BiAs7Se12 (Pm) / HSE06 hybrid DFT (remark: doubtful: the cell and its end members may not have kept one structure) / energy of mixing from Bi2Se3 and As2Se3 in the Pnma structure 10.33 meV/atom